Simulation summary

We ran r²SCAN+rVV10 on an O atom (in a molecule with no bond to the surface; bonded to C; accepting 2 H bonds from O) of intact adsorbed MeCHO on silanol-terminated SiO2 (α-cristobalite, (101) face) with 4.9 single ≡Si–OH sites per nm² (surface concentration Γ = 0.61 nm⁻²) (remark: at best metastable, as a reacted form is lower) and found that its O–C bond length is 1.22 Å, its length of the shortest hydrogen bond accepted from O (H to acceptor) is 1.75 Å and its z − z(top heavy atom of the adsorbate-free surface) is 1.3 Å.